First-principles data

r2SCAN on HSE06 geometries gives the Li-Ti pair ($\mathrm{Li_{Al}}$–$\mathrm{Ti_{Al}}$) in wurtzite aluminium nitride (charge -2, spin 1/2, about Cs symmetry, nucleus: N with 3 Al at 1.86 to 1.87 Å and 1 Ti at 2.16 Å, 2.16 Å from the atom with the most spin) an e²Qq/h (¹⁴N) of 0.17 MHz and a spin density integrated over the atom's Voronoi cell of 0.030 electrons.

r2SCAN on HSE06 geometries predicts that the Mn-O pair ($\mathrm{Mn_{Ga}}$–$\mathrm{O_{N}}$) in wurtzite gallium mononitride in P6$_{3}$mc (charge +1, spin 2, about Cs symmetry, nucleus: N with 1 Mn at 1.93 Å and 3 Ga at 1.97 to 1.98 Å, 1.93 Å from the atom with the most spin) has an e²Qq/h (¹⁴N) of 0.91 MHz and a spin density integrated over the atom's Voronoi cell of -0.047 electrons.